First-principles data

| Compound | Case | Theory | CN_eff(Zn) | Average first-shell bond length of Zn [Å] | CN_eff(Mg) | Average first-shell bond length of Mg [Å] | CN_eff(O) | Average first-shell bond length of O [Å] |
|---|---|---|---|---|---|---|---|---|
| h-BN-like ZnO with 16.7% Mg substitution on the cation sublattice, layers constrained to be planar | fully relaxed, single Zn40Mg8O48 SQS | r2SCAN+rVV10 | 4.5 | 2.030 | 4.7 | 2.027 | 4.6 | 2.029 |